DFT results

Compound; Space group; Theory; Remark; Result
tetragonal Mg2ScCu; P4mm; MACE-MPA-0 (machine-learned potential); -; "shear modulus (Hill average) 30.03 GPa; Young's modulus (Hill average) 74.59 GPa; elastic constant C11 87.44 GPa; elastic constant C12 28.22 GPa; elastic constant C13 36.66 GPa; elastic constant C33 59.88 GPa"
monoclinic InGa2BAs4; Cm; MACE-MPA-0 (machine-learned potential); -; "shear modulus (Hill average) 29.21 GPa; Young's modulus (Hill average) 76.03 GPa; Poisson's ratio (Hill average) 0.301; Vickers hardness (empirical estimate) 4.411 GPa; longitudinal speed of sound in a polycrystal 4.455 km/s; transverse speed of sound in a polycrystal 2.376 km/s"
rhombohedral BaNiCu2; R3m; SevenNet-0 (machine-learned potential); -; "shear modulus (Hill average) 19.52 GPa; Young's modulus (Hill average) 50.89 GPa; elastic constant C11 110.9 GPa; elastic constant C12 53.29 GPa; elastic constant C13 12.26 GPa; elastic constant C33 53.82 GPa"
Sr3AsBi; Pmmn; PET-MAD-S 1.6 (machine-learned potential); -; "shear modulus (Hill average) 20.90 GPa; Young's modulus (Hill average) 51.52 GPa; Poisson's ratio (Hill average) 0.233; longitudinal speed of sound in a polycrystal 3.475 km/s; transverse speed of sound in a polycrystal 2.051 km/s; elastic Debye temperature 203.8 K"
Cs2PdSe2; Immm; r2SCAN; -; "shear modulus (Hill average) 10.61 GPa; Young's modulus (Hill average) 28.30 GPa; Poisson's ratio (Hill average) 0.334; longitudinal speed of sound in a polycrystal 2.811 km/s; transverse speed of sound in a polycrystal 1.403 km/s; elastic Debye temperature 146.6 K"
monoclinic Ca2Pd2In; C2/c; PET-OMAD-S (machine-learned potential); -; "shear modulus (Hill average) 24.75 GPa; Young's modulus (Hill average) 65.67 GPa; Poisson's ratio (Hill average) 0.327; longitudinal speed of sound in a polycrystal 3.982 km/s; transverse speed of sound in a polycrystal 2.020 km/s; elastic Debye temperature 239.4 K"
monoclinic Mg2Pd5Ag5; C2/m; EAM (force field); doubtful: it relaxed to a cell whose proportions differ from the given one's by over 8%; "shear modulus (Hill average) 27.91 GPa; Young's modulus (Hill average) 76.68 GPa; highest zone-centre vibration of the computed cell 310.2 cm⁻¹; Poisson's ratio (Hill average) 0.374; longitudinal speed of sound in a polycrystal 3.866 km/s; transverse speed of sound in a polycrystal 1.735 km/s"
monoclinic Mg4NiPtS8; C2/m; MACE-MPA-0 (machine-learned potential); -; "shear modulus (Hill average) 14.05 GPa; Young's modulus (Hill average) 38.94 GPa; highest zone-centre vibration of the computed cell 379.9 cm⁻¹; energy of mixing from Mg2NiS4 and Mg2PtS4 in the Imma structure -0.324 meV/atom; Poisson's ratio (Hill average) 0.385; longitudinal speed of sound in a polycrystal 4.602 km/s"